ScCa2N2 (P-3m1), spin-orbit: if heavy / r2SCAN / r2SCAN square-wire resistivity ρ (w = 8 nm, T = 300 K, any SOC correction included) 24.0 μΩ·cm / electron–phonon resistivity ρ_e-ph at room temperature times mass density 17.5 μΩ cm g/cm³
RhSi2 (Fm-3m), spin-orbit: if heavy / r2SCAN / r2SCAN square-wire resistivity ρ (w = 8 nm, T = 300 K, any SOC correction included) 31.1 μΩ·cm
AlZn2Rh3 (P-3m1), spin-orbit: if heavy / r2SCAN / r2SCAN square-wire resistivity ρ (w = 8 nm, T = 300 K, any SOC correction included) 14.3 μΩ·cm
Sc4NiN3 (Cmcm) / r2SCAN / r2SCAN square-wire resistivity ρ (w = 8 nm, T = 300 K, any SOC correction included) 26.4 μΩ·cm / Drude relaxation time at room temperature (r2SCAN, with any spin-orbit correction) 19.7 fs / ρ_ph(77 K) from Ziman's formula (r2SCAN, with any SOC correction) 3.23 μΩ·cm / plasma frequency ω_p (r²SCAN, with any spin-orbit correction) 3.13 eV / temperature coefficient of the phonon-limited resistivity at room temperature (r2SCAN, with any spin-orbit correction) 0.408 % per K / resistivity anisotropy ρ_max/ρ_min 22.40
Ca3MgPd2Ag (Cmcm), spin-orbit: if heavy / r2SCAN / r2SCAN square-wire resistivity ρ (w = 8 nm, T = 300 K, any SOC correction included) 24.6 μΩ·cm
Ga2La2As (R-3m), spin-orbit: if heavy / r2SCAN / r2SCAN square-wire resistivity ρ (w = 8 nm, T = 300 K, any SOC correction included) 83.2 μΩ·cm
Be11Co2 (I-43m), spin-orbit: if heavy / r2SCAN / r2SCAN square-wire resistivity ρ (w = 8 nm, T = 300 K, any SOC correction included) 52.2 μΩ·cm
Sc3SiSe2 (P-3m1), spin-orbit: if heavy / r2SCAN / r2SCAN square-wire resistivity ρ (w = 8 nm, T = 300 K, any SOC correction included) 54.3 μΩ·cm
In2Cu2Pd5 (Cmmm), spin-orbit: if heavy / r2SCAN / r2SCAN square-wire resistivity ρ (w = 8 nm, T = 300 K, any SOC correction included) 21.9 μΩ·cm
Mg3B5C (R32) / r2SCAN / r2SCAN square-wire resistivity ρ (w = 8 nm, T = 300 K, any SOC correction included) 23.3 μΩ·cm / Drude relaxation time at room temperature (r2SCAN, with any spin-orbit correction) 45.2 fs / ρ_ph(77 K) from Ziman's formula (r2SCAN, with any SOC correction) 0.08 μΩ·cm / plasma frequency ω_p (r²SCAN, with any spin-orbit correction) 5.33 eV / temperature coefficient of the phonon-limited resistivity at room temperature (r2SCAN, with any spin-orbit correction) 0.674 % per K / resistivity along the most resistive direction divided by that along the least resistive (r²SCAN, any spin-orbit correction included) 1.19
Sr2Na2N (P-3m1), spin-orbit: if heavy / r2SCAN / r2SCAN square-wire resistivity ρ (w = 8 nm, T = 300 K, any SOC correction included) 17.5 μΩ·cm
Sc2SeS (R-3m), spin-orbit: if heavy / r2SCAN / r2SCAN square-wire resistivity ρ (w = 8 nm, T = 300 K, any SOC correction included) 52.0 μΩ·cm